First-principles data

LaIrGaN (P4/nmm, #129) (at the lattice parameters of LaPtGaN) was studied in BEEF-vdW, where its density of states within about 0.2 eV of the Fermi level equals 0.428 states/eV per atom.
Ta2Ru (P-3m1, #164) was studied in DFT-r2SCAN, where its density of states within about 0.2 eV of the Fermi level equals 0.353 states/eV per atom, its Drude plasma energy (mean over directions) equals 4.596 eV, its Drude plasma energy (in the basal plane) equals 4.462 eV, its Drude plasma energy (along c) equals 4.853 eV, its resistivity times mean free path, ρλ (mean over directions) equals 15.07 10⁻¹⁶ Ω m² and its resistivity times mean free path, ρλ (in the basal plane) equals 16.28 10⁻¹⁶ Ω m².
Within r²SCAN+SOC, ZrTiTa2Mo6 (Amm2, #38) ((001) in-plane biaxial strain of -1.5%) is found to have a density of states within about 0.2 eV of the Fermi level of 0.810 states/eV per atom.
Within DFT-PBEsol, RuAl5 (P2/m, #10) is found to have a density of states within about 0.2 eV of the Fermi level of 0.406 states/eV per atom, a shear modulus (Hill average) of 60.97 GPa, a Young's modulus (Hill average) of 156.9 GPa, a Poisson's ratio (Hill average) of 0.287, a longitudinal speed of sound in a polycrystal of 6.831 km/s and a transverse speed of sound in a polycrystal of 3.736 km/s.
Within DFT-HSE06, NbNi4 (I4/m, #87) is found to have a density of states within about 0.2 eV of the Fermi level of 0.594 states/eV per atom, a shear modulus (Hill average) of 75.86 GPa, a Young's modulus (Hill average) of 204.3 GPa, an elastic constant C11 of 303.8 GPa, an elastic constant C12 of 167.2 GPa and an elastic constant C13 of 192.3 GPa.
Within DFT-PBEsol, ScMnRhPt (F-43m) is found to have a density of states within about 0.2 eV of the Fermi level of 0.451 states/eV per atom, a mean Fermi velocity of 4.304 10⁵ m/s, a spin polarisation near the Fermi level of -30.35 %, an elastic constant C11 of 161.9 GPa, an elastic constant C12 of 173.9 GPa and an elastic constant C44 of 89.05 GPa.
V2CGe (P63/mmc, #194) (+3.38% shear deformation between [1-100] and [11-20]) was studied in DFT-PBEsol, where its density of states within about 0.2 eV of the Fermi level equals 0.646 states/eV per atom, its energy relative to the unstrained cell equals 4.076 meV/atom and its shear stress equals 3.277 GPa.
ZrTiC (Pmmn) was studied in DFT-HSE06, where its density of states within about 0.2 eV of the Fermi level equals 0.501 states/eV per atom.
Within TM, Mo2Ge (P-31m, #162) is found to have a density of states within about 0.2 eV of the Fermi level of 0.590 states/eV per atom.
Within vdW-DF2, HfAu3S4 (P-43m, #215) is found to have a density of states within about 0.2 eV of the Fermi level of 0.978 states/eV per atom, a shear modulus (Hill average) of 7.52 GPa, a Young's modulus (Hill average) of 20.43 GPa, an elastic constant C11 of 43.68 GPa, an elastic constant C12 of 14.20 GPa and an elastic constant C44 of 4.62 GPa.
Within BLYP, LaPt4Zn (F-43m, #216) is found to have a density of states within about 0.2 eV of the Fermi level of 0.339 states/eV per atom.
Sc2TiZnN (P4/mmm) was studied in DFT (LDA), where its density of states within about 0.2 eV of the Fermi level equals 0.532 states/eV per atom.
Within DFT-HSE06, CV2 (P-3m1, #164) (uniaxial [11-20] strain of -1.2%) is found to have a density of states within about 0.2 eV of the Fermi level of 0.259 states/eV per atom, an energy relative to the unstrained cell of 0.620 meV/atom and a uniaxial stress, positive in tension of -3.017 GPa.
Within AM05, Ni3In2Ge (P6/mmm, #191) (at the lattice parameters of Ni3In2Sn) is found to have a density of states within about 0.2 eV of the Fermi level of 0.640 states/eV per atom and a largest spin moment on one atom of 0.000 μB.
Within SOGGA11, AgLaCuGa2 (I-4m2) (on the lattice of MgLaCuGa2) is found to have a density of states within about 0.2 eV of the Fermi level of 0.768 states/eV per atom.
CoNi2Ga (P4/mmm, #123) (uniaxial [001] strain of -1%) was studied in DFT-HSE06, where its density of states within about 0.2 eV of the Fermi level equals 0.316 states/eV per atom, its spin polarisation near the Fermi level equals -17.14 % and its largest spin moment on one atom equals 2.074 μB.
HfV2S4Se2 (P-3m1) was studied in vdW-DF2, where its density of states within about 0.2 eV of the Fermi level equals 0.472 states/eV per atom, its spin polarisation near the Fermi level equals 89.80 % and its largest spin moment on one atom equals 1.201 μB.
Within DFT-r2SCAN, Ta4GaGeC2 (P-6m2, #187) is found to have a density of states within about 0.2 eV of the Fermi level of 0.352 states/eV per atom.
Within rev-vdW-DF2, BaAuSn (Imm2) is found to have a density of states within about 0.2 eV of the Fermi level of 0.376 states/eV per atom.
BaAlF6 (Fm-3m) was studied in mBEEF, where its density of states within about 0.2 eV of the Fermi level equals 1.870 states/eV per atom.
HfZr3O (Pm-3m, #221) was studied in DFT-r2SCAN, where its density of states within about 0.2 eV of the Fermi level equals 0.702 states/eV per atom, its Drude plasma energy (mean over directions) equals 4.624 eV and its resistivity times mean free path, ρλ (mean over directions) equals 11.17 10⁻¹⁶ Ω m².
Within DFT (LDA), CaZnAg4 (F-43m, #216) is found to have a density of states within about 0.2 eV of the Fermi level of 0.525 states/eV per atom.
Within DFT-HSE06, Au5Pb (R32) is found to have a density of states within about 0.2 eV of the Fermi level of 0.238 states/eV per atom.
Within BLYP, Ge3Pb3C2 (Cm, #8) (remark: doubtful: it relaxed to a cell whose proportions differ from the given one's by over 8%) is found to have a density of states within about 0.2 eV of the Fermi level of 0.346 states/eV per atom.
Within DFT-HSE06, WVGe2Si2 (Cm, #8) is found to have a density of states within about 0.2 eV of the Fermi level of 0.277 states/eV per atom.
ZrNiCuSi2 (I-4m2, #119) was studied in TM, where its density of states within about 0.2 eV of the Fermi level equals 0.272 states/eV per atom.
Co2Sn2Ge (P-3m1, #164) was studied in DFT-HSE06, where its density of states within about 0.2 eV of the Fermi level equals 0.337 states/eV per atom, its elastic constant C11 equals 146.5 GPa, its elastic constant C12 equals 168.2 GPa, its elastic constant C13 equals 113.6 GPa, its elastic constant C33 equals 150.9 GPa and its elastic constant C44 equals 49.59 GPa.
GaAl3PSb3 (R3m, #160) was studied in DFT-PBEsol, where its density of states within about 0.2 eV of the Fermi level equals 0.043 states/eV per atom, its shear modulus (Hill average) equals 30.06 GPa, its Young's modulus (Hill average) equals 76.73 GPa, its elastic constant C11 equals 98.83 GPa, its elastic constant C12 equals 36.50 GPa and its elastic constant C13 equals 32.10 GPa.
CrB-type ZrAl (Cmcm, #63) was studied in DFT (LDA), where its density of states within about 0.2 eV of the Fermi level equals 0.796 states/eV per atom and its mean Fermi velocity equals 3.731 10⁵ m/s.
NiAs-type PtSn (P63/mmc, #194) ((11-20) in-plane biaxial strain of +0.8%) was studied in DFT-r2SCAN, where its density of states within about 0.2 eV of the Fermi level equals 0.353 states/eV per atom, its mean Fermi velocity equals 10.12 10⁵ m/s, its energy relative to the unstrained cell equals 1.593 meV/atom and its mean in-plane stress, positive in tension equals 1.537 GPa.
Within HSE12s, Pd8TeS (P-4, #81) (under biaxial strain of -2.4% in the (001) plane, other dimensions fixed) is found to have a density of states within about 0.2 eV of the Fermi level of 0.322 states/eV per atom, an energy relative to the unstrained cell of 19.29 meV/atom and a mean in-plane stress, positive in tension of -8.749 GPa.
Within TM, NdFe2Si2 (I4/mmm) is found to have a density of states within about 0.2 eV of the Fermi level of 0.770 states/eV per atom, a spin polarisation near the Fermi level of 19.95 % and a largest spin moment on one atom of 2.847 μB.